First-principles data

compound & symmetry & method & random-phase approximation (RPA) formation energy E_f normalized per Li atom [eV] \\
\hline
Li3Sn & Fm-3m, No. 225 & derived from the RPA on formation and cohesion (on PBEsol's orbitals) & -0.55 \\